DFT results

Mg₅ZnS₆ (space group C2/m, No. 12), +2% uniaxial strain parallel to [100] | DFT-PBEsol | CBM effective mass: 0.38 mₑ
HfSSe, 2D form, under an in-plane biaxial strain of +2.25% | rSCAN | CBM effective mass: 0.47 mₑ
Li₈SnO₆ (space group R3̄, No. 148), at a pressure of 9 GPa | DFT-PBE | CBM effective mass: 0.68 mₑ
SnPtS₄ (space group P2/m, No. 10) | rev-vdW-DF2 | CBM effective mass: 0.46 mₑ
rhombohedral KNbO₃ | DFT-PBEsol | CBM effective mass: 0.76 mₑ
MgZn₂O₃ (space group P3m1, No. 156), biaxial ε∥ = -1.5%, (0001) plane | DFT-PBE | CBM effective mass: 0.22 mₑ
ordered In₀.₅Ga₀.₂₅Sc₀.₂₅N (space group I4̄, No. 82), biaxial ε∥ = +1.6%, (100) plane | DFT-PBEsol | CBM effective mass: 0.27 mₑ
Sc₃GaO₆ (space group R3, No. 146), keeping the In₃GaO₆ lattice | DFT (LDA) | CBM effective mass: 1.67 mₑ